First-principles data

A defect pair of substitutional Ge and the H interstitial (Ge_Si–H_i) in diamond cubic Si (space group Fd-3m) (charge 0, spin 1/2, about C3v symmetry, nucleus: Si with 4 Si at 2.35 to 2.36 Å, 5.75 Å from the atom with the most spin, mean of 3 alike) was studied in r²SCAN on HSE06 geometries (remark: this charge is never the stable one; probably depends on the cell's size; the isotropic part lacks core polarization), where its Si-29 contact hyperfine constant equals -9.51 MHz and its b(²⁹Si) (A∥ = a + 2b) equals -0.32 MHz.